Simulation summary

According to HSE, a single oxygen vacancy with 2 extra H near the amorphous SiO2/amorphous InGaZnO4 heterointerface (model 2) (distance from interface 1 into the amorphous InGaZnO4: 0.5 Å) (remark: one site in one model; one charge is only metastable; the glass itself may hold the carrier; includes a wider rearrangement of the stack; this method missed its lab check) has an ε(+2/0) − E_VBM, a-InGaZnO4 of 2.99 eV.